First-principles data

Formula; System; Functional; Remark; Mean energy of the second-lowest majority-spin W d level in the conduction band (above the valence band edge) [eV]; Bottom of the second-lowest majority-spin W d level in the conduction band (above the valence band edge) [eV]; Top of the second-lowest majority-spin W d level in the conduction band (above the valence band edge) [eV]; Filling of the second-lowest majority-spin W d level in the conduction band [%]; Share on W of the second-lowest majority-spin W d level in the conduction band [%]
P42/mnm SnO2 with [W_Sn] = 1.1×10²¹ cm⁻³ (4.17% of Sn sites); periodic array of neutral dopants, at the undoped r2SCAN lattice, no spin-orbit coupling; r2SCAN; "not checked against measurements; dopant states pin the Fermi level, so the carrier count is an estimate"; 3.09; 3.06; 3.12; 10; 69
R3m-phase InGaZnO4 doped on the Ga site at W/(W + Ga) = 11.1 at.% (1.4×10²¹ W atoms/cm³); crystal with Ga and Zn in separate layers, periodic array of neutral dopants, at the undoped r2SCAN lattice, site symmetry m, no spin-orbit coupling; r2SCAN; "not checked against measurements; another form is close in energy, and other methods may prefer it"; 3.75; 3.62; 3.84; 0.0; 61
InGaZnO4 (space group R3m) with 6.25% W substitution on the In sublattice (7.7×10²⁰ cm⁻³); crystal with Ga and Zn in separate layers, periodic array of neutral dopants, at the undoped r2SCAN lattice, site symmetry 3m, no spin-orbit coupling; r2SCAN; "not checked against measurements; dopant states pin the Fermi level, so the carrier count is an estimate"; 2.46; 2.43; 2.48; 71; 73
InGaZnO4 (R3m) with W on 25% of the Zn sites (3.1×10²¹ cm⁻³); crystal with Ga and Zn in separate layers, periodic array of neutral dopants, at the undoped r2SCAN lattice, site symmetry m, no spin-orbit coupling; HSE06 on r2SCAN geometries; "not checked against measurements; another form is close in energy, and other methods may prefer it; the valence band edge is ill-defined"; 3.51; 3.13; 3.63; 100; 58